First-principles data

| Crystal | Space group | Case | Functional | Remark | Result |
|---|---|---|---|---|---|
| NbNi2 | Fd-3m | - | RPA@r²SCAN | - | heat of formation -0.14 eV/atom |
| Cs2CoS2F | P-3m1 | +2.25% uniaxial strain along [0001], other dimensions held | DFT-HSE06 | - | calculated lowest direct bandgap 2.250 eV; strain energy per atom 3.558 meV/atom; applied uniaxial stress (σ > 0 for tension) 2.258 GPa |
| HgMg4S5 | I-4m2 | - | PET-MAD-S 1.6+D3(BJ) (machine-learned potential) | - | heat of formation -1.43 eV/atom |
| Sn2Si3Ge5 | R3m | - | PET-OMAD-S (machine-learned potential) | without LO-TO splitting | maximum zone-center phonon frequency (no LO-TO splitting) 378 cm⁻¹ |
| HfTeCl2 | R3m | - | TPSS | - | hole effective mass mh* harmonically averaged over directions 0.553 m₀ |
| Cd6Te5Se | Cm | - | DFT-r2SCAN | - | calculated energy band gap 0.98 eV |
| NiC2N2SeS | Cm | -1.5% uniaxial strain along [010] | rVV10 | - | average volume per atom 16.7 Å3/atom |
| CuAl2-type Ta2Ni | - | +1.5% (001) biaxial strain | r²SCAN+SOC | - | near-Fermi-level density of states (DOS, window half-width ≈ 0.2 eV) 0.867 states/eV per atom; strain energy per atom 9.602 meV/atom; average in-plane stress (tensile positive) 6.458 GPa |
| TaCu5 | P-62m | - | DFT-r2SCAN | - | average volume per atom 12.6 Å3/atom |
| InSb3Se2Te4 | R3m | using the BiSb3Se2Te4 cell parameters | HSE06+D3(BJ) | - | calculated lowest direct bandgap 0.530 eV |
| Sn2Ge2S3Te | Pm | - | rVV10 | - | heat of formation -0.38 eV/atom |
| Cu2ZnGeTe4 | I-42m | +1.5% uniaxial strain along [100] | PET-MAD-S 1.6 (machine-learned potential) | without LO-TO splitting | maximum zone-center phonon frequency (no LO-TO splitting) 218 cm⁻¹ |